First-principles data

We ran ωB97M-V//ωB97X-D3(BJ) on gaseous VO(NH2)3 (name: triamidooxovanadium) (remark: not checked against measurements) and found that its vertical ionisation energy (VIE) is 8.93 eV and its adiabatic ionisation energy is 8.52 eV. When gaseous Ta(O)Me2 (name: dimethyloxotantalum) is calculated with CCSD(T)//ωB97X-D3(BJ) (remark: not checked against measurements), the vertical ionisation energy (VIE) is 7.72 eV, the adiabatic ionisation energy is 7.28 eV, the electron affinity (vertical) is 1.01 eV, the electron affinity E(optimized neutral) − E(optimized anion) is 1.22 eV and the anion vertical detachment energy is 1.31 eV. When gaseous Bi(OMe) (name: methoxobismuth) is calculated with r2SCAN-D4//ωB97X-D3(BJ) (remark: not checked against measurements), the vertical ionisation energy (VIE) is 7.68 eV, the adiabatic ionisation energy is 7.65 eV, the electron affinity (vertical) is 1.06 eV, the electron affinity E(optimized neutral) − E(optimized anion) is 1.23 eV and the anion vertical detachment energy is 1.22 eV. When gaseous Ni(CO)3(NH3) (name: amminetricarbonylnickel) is calculated with ωB97M-V//ωB97X-D3(BJ) (remark: not checked against measurements; the double hybrid and the other functionals disagree), the vertical ionisation energy (VIE) is 7.33 eV and the adiabatic ionisation energy is 6.67 eV. We ran B2GP-PLYP-D3(BJ)//ωB97X-D3(BJ) on gaseous SiBr(NMe2)2 (name: bromobis(dimethylamido)silicon) (remark: not checked against measurements) and found that its vertical ionisation energy (VIE) is 7.05 eV, its adiabatic ionisation energy is 5.71 eV, its electron affinity (vertical) is 0.73 eV, its electron affinity E(optimized neutral) − E(optimized anion) is 1.70 eV and its anion vertical detachment energy is 2.69 eV. We ran ωB97M-V//ωB97X-D3(BJ) on gaseous SeF4 (name: selenium tetrafluoride) (remark: not checked against measurements) and found that its vertical ionisation energy (VIE) is 13.06 eV, its adiabatic ionisation energy is 12.39 eV, its electron affinity (vertical) is 0.44 eV and its anion vertical detachment energy is 4.47 eV. When gaseous NbMe2 (name: dimethylniobium) is calculated with B2GP-PLYP-D3(BJ)//ωB97X-D3(BJ) (remark: not checked against measurements), the vertical ionisation energy (VIE) is 6.84 eV and the adiabatic ionisation energy is 6.59 eV. When gaseous BiF3 (name: bismuth trifluoride) is calculated with PBE0-D3(BJ)//ωB97X-D3(BJ) (remark: not checked against measurements), the vertical ionisation energy (VIE) is 12.47 eV, the adiabatic ionisation energy is 12.31 eV, the electron affinity (vertical) is 0.78 eV, the electron affinity E(optimized neutral) − E(optimized anion) is 1.58 eV and the anion vertical detachment energy is 3.35 eV. We ran PBE0-D3(BJ)//ωB97X-D3(BJ) on gaseous Mo(NCMe)2 (name: bis(acetonitrile)molybdenum) (remark: not checked against measurements) and found that its vertical ionisation energy (VIE) is 3.68 eV, its adiabatic ionisation energy is 3.71 eV, its electron affinity E(optimized neutral) − E(optimized anion) is 1.02 eV and its anion vertical detachment energy is 1.49 eV. We ran CCSD(T)//ωB97X-D3(BJ) on gaseous AlMe(OiPr) (name: isopropoxo(methyl)aluminium) (remark: not checked against measurements) and found that its vertical ionisation energy (VIE) is 7.19 eV, its adiabatic ionisation energy is 6.27 eV, its electron affinity (vertical) is 0.90 eV, its electron affinity E(optimized neutral) − E(optimized anion) is 1.22 eV and its anion vertical detachment energy is 1.47 eV. When gaseous iPr-amd (name: the neutral radical of the N,N'-diisopropylacetamidinato ligand) is calculated with ωB97M-V//ωB97X-D3(BJ) (remark: not checked against measurements), the vertical ionisation energy (VIE) is 8.68 eV, the adiabatic IE with rearrangement upon ionization is 5.51 eV, the electron affinity (vertical) is 1.73 eV and the anion vertical detachment energy is 2.02 eV. When gaseous MnO2F (name: fluorodioxomanganese) is calculated with CCSD(T)//ωB97X-D3(BJ) (remark: not checked against measurements; a ground state's spin is unsure; spin-contaminated), the vertical ionisation energy (VIE) is 12.00 eV. When gaseous MgI(NH2) (name: amidoiodomagnesium) is calculated with r2SCAN-D4//ωB97X-D3(BJ) (remark: not checked against measurements), the vertical ionisation energy (VIE) is 8.54 eV, the adiabatic ionisation energy is 8.55 eV, the electron affinity (vertical) is 0.28 eV, the electron affinity E(optimized neutral) − E(optimized anion) is 0.89 eV and the anion vertical detachment energy is 1.56 eV. When gaseous PtCl4 (name: platinum tetrachloride) is calculated with B2GP-PLYP-D3(BJ)//ωB97X-D3(BJ) (remark: not checked against measurements; an electronic state is unsure), the vertical ionisation energy (VIE) is 10.96 eV. We ran r2SCAN-D4//ωB97X-D3(BJ) on gaseous Fe(CO)2(NO) (name: dicarbonyl(nitrosyl)iron) (remark: not checked against measurements) and found that its vertical ionisation energy (VIE) is 8.00 eV, its adiabatic ionisation energy is 7.69 eV and its electron affinity (vertical) is 1.60 eV. When gaseous RuHCl3 (name: trichlorohydridoruthenium) is calculated with B2GP-PLYP-D3(BJ)//ωB97X-D3(BJ) (remark: not checked against measurements; a ground state's spin is unsure), the vertical ionisation energy (VIE) is 9.31 eV and the adiabatic IE with rearrangement upon ionization is 9.60 eV. We ran PBE0-D3(BJ)//ωB97X-D3(BJ) on gaseous Si(vinyl)F (name: fluoro(vinyl)silicon) (remark: not checked against measurements) and found that its vertical ionisation energy (VIE) is 8.93 eV, its adiabatic ionisation energy is 8.57 eV, its electron affinity (vertical) is 0.62 eV, its electron affinity E(optimized neutral) − E(optimized anion) is 0.89 eV and its anion vertical detachment energy is 1.01 eV. We ran r2SCAN-D4//ωB97X-D3(BJ) on gaseous VH2 (name: vanadium dihydride) (remark: not checked against measurements) and found that its vertical ionisation energy (VIE) is 8.24 eV, its adiabatic IE with rearrangement upon ionization is 6.94 eV, its electron affinity (vertical) is 0.82 eV, its electron affinity E(optimized neutral) − E(optimized anion) is 0.76 eV and its anion vertical detachment energy is 1.32 eV. We ran PBE0-D3(BJ)//ωB97X-D3(BJ) on gaseous TiEt (name: ethyltitanium) (remark: not checked against measurements) and found that its vertical ionisation energy (VIE) is 6.35 eV, its adiabatic IE with rearrangement upon ionization is 6.01 eV, its electron affinity (vertical) is 0.55 eV, its electron affinity E(optimized neutral) − E(optimized anion) is 0.58 eV and its anion vertical detachment energy is 0.59 eV. We ran B2GP-PLYP-D3(BJ)//ωB97X-D3(BJ) on gaseous HfOF (name: fluorooxohafnium) (remark: not checked against measurements) and found that its vertical ionisation energy (VIE) is 7.86 eV, its adiabatic ionisation energy is 7.79 eV, its electron affinity (vertical) is 1.77 eV, its electron affinity E(optimized neutral) − E(optimized anion) is 1.82 eV and its anion vertical detachment energy is 1.87 eV. We ran B2GP-PLYP-D3(BJ)//ωB97X-D3(BJ) on gaseous Rh(CO) (name: carbonylrhodium) (remark: not checked against measurements) and found that its vertical ionisation energy (VIE) is 8.08 eV, its adiabatic ionisation energy is 7.97 eV, its electron affinity (vertical) is 1.36 eV, its electron affinity E(optimized neutral) − E(optimized anion) is 1.59 eV and its anion vertical detachment energy is 1.74 eV. When gaseous SnH2Br2 (name: dibromodihydridotin) is calculated with PBE0-D3(BJ)//ωB97X-D3(BJ) (remark: not checked against measurements; an electronic state is unsure), the vertical ionisation energy (VIE) is 10.22 eV. When gaseous PFBr (name: bromofluorophosphorus) is calculated with CCSD(T)//ωB97X-D3(BJ) (remark: not checked against measurements), the vertical ionisation energy (VIE) is 8.75 eV, the adiabatic ionisation energy is 8.57 eV, the electron affinity (vertical) is 1.12 eV, the electron affinity E(optimized neutral) − E(optimized anion) is 1.36 eV and the anion vertical detachment energy is 1.55 eV. When gaseous IrO(OH) (name: hydroxooxoiridium) is calculated with ωB97M-V//ωB97X-D3(BJ) (remark: not checked against measurements), the vertical ionisation energy (VIE) is 9.71 eV, the adiabatic ionisation energy is 9.67 eV, the electron affinity (vertical) is 1.34 eV and the electron affinity E(optimized neutral) − E(optimized anion) is 1.96 eV. When gaseous Hf(NMe2)(OH) (name: (dimethylamido)(hydroxo)hafnium) is calculated with B2GP-PLYP-D3(BJ)//ωB97X-D3(BJ) (remark: not checked against measurements), the vertical ionisation energy (VIE) is 6.33 eV, the adiabatic ionisation energy is 6.02 eV, the electron affinity E(optimized neutral) − E(optimized anion) is 0.06 eV and the anion vertical detachment energy is 0.28 eV. We ran CCSD(T)//ωB97X-D3(BJ) on gaseous CF2Cl (name: chlorodifluoromethyl radical) (remark: not checked against measurements) and found that its vertical ionisation energy (VIE) is 10.01 eV, its electron affinity (vertical) is 0.58 eV and its anion vertical detachment energy is 3.58 eV. We ran r2SCAN-D4//ωB97X-D3(BJ) on gaseous CF3CH2CHF2 (name: 1,1,1,3,3-pentafluoropropane) (remark: this method's mean absolute error is over its lab check's limit) and found that its vertical ionisation energy (VIE) is 12.18 eV. We ran ωB97M-V//ωB97X-D3(BJ) on gaseous N2F4 (name: tetrafluorohydrazine) and found that its vertical ionisation energy (VIE) is 12.71 eV and its adiabatic ionisation energy is 11.36 eV. When gaseous ScCl2(NCO) (name: dichloro(isocyanato)scandium) is calculated with r2SCAN-D4//ωB97X-D3(BJ) (remark: not checked against measurements), the vertical ionisation energy (VIE) is 10.45 eV, the adiabatic ionisation energy is 10.35 eV, the electron affinity (vertical) is 1.59 eV, the electron affinity E(optimized neutral) − E(optimized anion) is 1.84 eV and the anion vertical detachment energy is 2.15 eV. We ran PBE0-D3(BJ)//ωB97X-D3(BJ) on gaseous AlMe2(SH) (name: dimethyl(sulfanyl)aluminium) (remark: not checked against measurements) and found that its vertical ionisation energy (VIE) is 9.60 eV, its adiabatic ionisation energy is 9.09 eV, its electron affinity E(optimized neutral) − E(optimized anion) is 0.26 eV and its anion vertical detachment energy is 1.12 eV. When gaseous P(NMe2) (name: (dimethylamido)phosphorus) is calculated with B2GP-PLYP-D3(BJ)//ωB97X-D3(BJ) (remark: not checked against measurements), the vertical ionisation energy (VIE) is 6.85 eV, the adiabatic ionisation energy is 6.76 eV, the electron affinity (vertical) is 0.42 eV, the electron affinity E(optimized neutral) − E(optimized anion) is 0.60 eV and the anion vertical detachment energy is 0.68 eV. When gaseous GeI4 (name: germanium tetraiodide) is calculated with r2SCAN-D4//ωB97X-D3(BJ) (remark: this method's mean absolute error is over its lab check's limit), the vertical ionisation energy (VIE) is 8.88 eV.